Calculated properties

Calculations on the point defect Hf_C in diamond (C) (lowest-energy configuration for each charge state) with DD-r2SCAN yield a transition level above valence band (+1/0) of 0.62 eV, a pressure coefficient of the transition level's height above the valence band (+1/0) of 1 meV/GPa and a pressure coefficient of the transition level's depth below the conduction band (+1/0) of 5 meV/GPa.
Calculations on the point defect Wᵢ in baddeleyite-type HfO₂ (total magnetic moment 1 μB for q = -3 and 0 μB for q = -4) with DD-r2SCAN (remark: one charge is never the lowest (negative U)) yield a transition level above valence band (-3/-4) of 5.94 eV and a transition level below conduction band (-3/-4) of 0.64 eV.
With HSE06, we obtain for a C_O-Kᵢ pair in α-quartz SiO₂ (P3₂21, trigonal) (total magnetic moment 2 μB for q = +1 and 1 μB for q = 0, metastable configuration at q = 0) a transition level above valence band (+1/0) of 4.12 eV and a transition level below conduction band (+1/0) of 3.70 eV.
With HSE06, we obtain for OH on S's site in free-standing monolayer MoSSe (Janus 2H) (remark: depends on the cell's size; such values missed their lab check) a transition level above valence band (0/-1) of 2.18 eV, a transition level below conduction band (0/-1) of -0.08 eV and a transition level relative to the vacuum level (0/-1) of -3.88 eV.
With HSE06, we obtain for the point defect Rh_Hf in ordered Hf₀.₅Zr₀.₅O₂ (P2₁, monoclinic) (chemically ordered alloy) (remark: less sure for a partly filled d or f shell; the host's gap may be too narrow) a transition level above valence band (+2/+1) of 0.46 eV, a transition level below conduction band (+2/+1) of 5.28 eV, a transition level above valence band (+1/0) of 1.14 eV, a transition level below conduction band (+1/0) of 4.60 eV, a transition level above valence band (0/-1) of 1.91 eV and a transition level below conduction band (0/-1) of 3.83 eV.
With DD-r2SCAN, we obtain for a P_Si-Ti_Si pair in β-Si₃N₄ (P6₃/m, hexagonal) (lowest-energy configuration for each charge state) (remark: not checked against measurements) a transition level above valence band (0/-2) of 5.01 eV, a pressure coefficient of the transition level's height above the valence band (0/-2) of 16 meV/GPa and a pressure coefficient of the transition level's depth below the conduction band (0/-2) of -2 meV/GPa.
Calculations on a Ti_Si-Cᵢ pair in 4H-SiC (lowest-energy configuration for each charge state) with HSE06 (remark: not checked against measurements) yield a transition level above valence band (+2/0) of 1.03 eV, a pressure coefficient of the transition level's height above the valence band (+2/0) of 2 meV/GPa and a pressure coefficient of the transition level's depth below the conduction band (+2/0) of 0 meV/GPa.
With r2SCAN+rVV10 with HSE06 band edges + a hydrogenic model with r2SCAN's band mass, we obtain for the point defect Pb_In in zinc blende InSb (remark: an unsure finite-size correction; spin-orbit coupling matters here, and is left out; this method missed its lab check) a transition level above valence band (+1/0) of 0.36 eV and a transition level below conduction band (+1/0) of 0.00 eV.
Calculations on a Bi_Si-Bi_Si pair in c-Si (total magnetic moment 1 μB for q = +1 and 0 μB for q = 0) with HSE06 (remark: one charge is never the lowest (negative U); it has rearranged away from the named sites; the pair isn't bound at some charges) yield a transition level above valence band (+1/0) of 0.81 eV and a transition level below conduction band (+1/0) of 0.33 eV.
With r2SCAN, we obtain for the point defect C_La in A-type La₂O₃ (total magnetic moment 1 μB for q = -2 and 2 μB for q = -3, metastable configuration at q = -3) (remark: it has rearranged away from the named sites; one charge is never the lowest (negative U); the same atoms are lower as another defect; the host itself traps this carrier about as well; this method missed its lab check) a transition level above valence band (-2/-3) of 4.14 eV and a transition level below conduction band (-2/-3) of 0.09 eV.
Calculations on an erbium-for-lead substitution in galena (PbS) (Fm-3m, No. 225) with HSE06 + a hydrogenic model with r2SCAN's band mass (remark: spin-orbit coupling matters here, and is left out; this method missed its lab check; 4f levels left out) yield a transition level above valence band (+1/0) of 0.80 eV and a transition level below conduction band (+1/0) of 0.00 eV.
Calculations on the point defect Al_Ge in hexagonal GeO₂ (total magnetic moment 2 μB for q = +1 and 1 μB for q = 0, metastable configuration at q = 0) with r2SCAN (remark: one charge would lose its carrier to a band; this method missed its lab check) yield a transition level above valence band (+1/0) of -0.09 eV and a transition level below conduction band (+1/0) of 4.31 eV.
With DD-PBE0 on r2SCAN geometries, we obtain for interstitial Ga in amorphous Al₃O₃N (cell average, taking the minimum-energy configuration from each cell) (remark: not checked against measurements; a learned potential made the glass) a transition level above valence band (+3/+1) of 2.92 eV.
With DD-r2SCAN, we obtain for the point defect Cl_O in cubic Y₂O₃ (Ia3̄, cubic) (total magnetic moment 0 μB for q = +1 and 1 μB for q = 0) a transition level above valence band (+1/0) of 5.61 eV and a transition level below conduction band (+1/0) of 1.21 eV.
With HISS, we obtain for the point defect P_O in wurtzite ZnO (P6₃mc, hexagonal) (total magnetic moment 1 μB for q = +2 and 0 μB for q = +1) (remark: one charge is never the lowest (negative U); this method missed its lab check) a transition level above valence band (+2/+1) of 1.67 eV and a transition level below conduction band (+2/+1) of 1.79 eV.
With DD-RSH-CAM, we obtain for Ca on Al's site in Al2SbAs (P-4m2) (an ordered alloy) (remark: spin-orbit coupling matters here, and is left out; not converged with the cell's size; a lower state may be missing; this method missed its lab check) a transition level above valence band (+1/0) of 0.13 eV, a transition level below conduction band (+1/0) of 1.29 eV, a transition level above valence band (0/-1) of 0.46 eV and a transition level below conduction band (0/-1) of 0.97 eV.
Calculations on the Ni adatom at the Se surface of suspended single-layer Janus 2H-WSSe with r2SCAN+rVV10+SOC (remark: such values missed their lab check) yield a transition level above valence band (+1/0) of -0.35 eV, a transition level below conduction band (+1/0) of 1.93 eV, a transition level relative to the vacuum level (+1/0) of -5.78 eV, a transition level above valence band (0/-1) of 1.94 eV, a transition level below conduction band (0/-1) of -0.36 eV and a transition level relative to the vacuum level (0/-1) of -3.48 eV.
With HSE06, we obtain for the point defect Ga_La in rhombohedral perovskite LaAlO₃ (remark: r2SCAN misplaces the host's 4f levels; the host's gap may be too narrow) a transition level above valence band (0/-2) of 3.36 eV and a transition level below conduction band (0/-2) of 2.12 eV.
Calculations on the point defect Pb_Ta in anosovite-type Ta₃N₅ (8f position, CN = 6 (N), average neighbour distance 2.09 Å) with HSE06 (remark: spin-orbit coupling matters here, and is left out; not checked against measurements) yield a transition level above valence band (+3/-1) of 1.03 eV and a transition level below conduction band (+3/-1) of 1.24 eV.
Calculations on hydrogen interstitial embedded in the layer of an unsupported 1T-ZrSe₂ monolayer with dielectric-dependent range-separated hybrid r2SCAN (remark: the same atoms are lower as another defect; such values missed their lab check) yield a transition level above valence band (+1/-1) of 0.80 eV, a transition level below conduction band (+1/-1) of 1.02 eV and a transition level relative to the vacuum level (+1/-1) of -5.69 eV.
Calculations on the point defect Ta_Si in O4 Si1 Zr1 (I4₁/amd, tetragonal) with r2SCAN with HSE06 band edges (remark: spin-orbit coupling matters here, and is left out; less sure for a partly filled d or f shell; the host's gap may be too narrow; this method missed its lab check) yield a transition level above valence band (+1/0) of 5.17 eV and a transition level below conduction band (+1/0) of 1.28 eV.
Calculations on vanadium (V, which isn't a vacancy) on Hf's site in HfSiO4 (I41/amd) (in its lowest form at each charge) with HSE06 (remark: not checked against measurements) yield a transition level above valence band (-1/-2) of 5.16 eV, a pressure coefficient of the transition level's height above the valence band (-1/-2) of 48 meV/GPa and a pressure coefficient of the transition level's depth below the conduction band (-1/-2) of -23 meV/GPa.
With HSE06, we obtain for the point defect C_O in corundum-type Ga₂O₃ (remark: an unsure finite-size correction; the host's gap may be too narrow) a transition level above valence band (+6/+4) of 2.19 eV and a transition level below conduction band (+6/+4) of 2.45 eV.
With PBEsol on r2SCAN geometries, we obtain for a single Mo interstitial in amorphous SiOₓ, x = 1.75 (cell average, taking the minimum-energy configuration from each cell) (remark: not checked against measurements; the glass is a bond-switching model) a transition level above valence band (+2/+1) of 0.77 eV and a transition level above valence band (+1/0) of 1.66 eV.